DFT results

formula & space group & system & theory & remark & result \\
\hline
Cd$_4$Mg$_2$Se$_5$Te & P3m1 & Al$_{\mathrm{Mg}}$ center (next to 3 Se and 1 Te), substitution level 1/8 & HSE06 & doubtful: it includes the strain energy of another functional's geometry & substitution energy E$_{sub}$ 2.22 eV \\
Ti3FePd12 & P-6m2 & neutral Fe-on-Ti antisite (site 2 of 2), 48-atom cell & r2SCAN & - & average displacement of first-nearest-neighbor atoms away from the defect site 0.001 Å; maximum host-atom displacement Δr$_{max}$ 0.010 Å \\
Sc$_2$Ca$_2$Sb$_2$P & I4/mmm & - & r2SCAN+D3(BJ) & - & near-Fermi-level density of states (DOS, window half-width ≈ 0.4 eV) 0.622 states/eV per atom \\
Y$_3$MgN & Pm$\bar{3}$m & neutral Y$_{\mathrm{i}}$ center, 40-atom host supercell, chemical potentials taken from the elemental phases & r2SCAN-L & doubtful: it includes the strain energy of another functional's geometry & ΔE$_f$ 4.39 eV \\
SnMg$_{26}$Te$_{27}$ & F$\bar{4}$3m & - & rSCAN & - & calculated largest energy gap near the Fermi level 1.645 eV; calculated energy separation between the highest filled and lowest empty states 1.645 eV \\
ordered ZnAl$_{0.5}$Ga$_{1.5}$Se$_4$ & R$\bar{3}$m & - & evGW0@PBEsol & - & calculated bandgap energy 1.29 eV \\
AlCuPt(110) slab & F$\bar{4}$3m & 4.1 Å slab & r2SCAN+SOC & - & near-Fermi-level density of states (DOS, window half-width ≈ 0.2 eV) 0.374 states/eV per atom \\
CdSn2S3 & Imm2 & sheet, 2 layers & r2SCAN+rVV10 & - & energy of cleavage 0.35 J/m^2 \\
PtTa2Se6 & C2/m & - & r2SCAN+D3(BJ) & - & unit cell dimension a 12.58 Å; b 3.383 Å; unit-cell edge length c 10.46 Å; ρ 8.588 g cm⁻³; ⟨d$_{NN}$⟩ 2.523 Å; lattice angle β of the conventional cell 116.5 degrees \\
YHOS & P21/m & - & MACE-MPA-0 (machine-learned potential) & - & volume 15.9 Å3/atom \\
Hf2Ta2C3 & C2/m & (001) surface, 10.6 Å film & r2SCAN+SOC & - & near-Fermi-level density of states (DOS, window half-width ≈ 0.2 eV) 0.412 states/eV per atom \\
In$_3$HgZn$_2$Ba$_6$ & Immm & - & r2SCAN-L & - & calculated bandgap energy 0.00 eV \\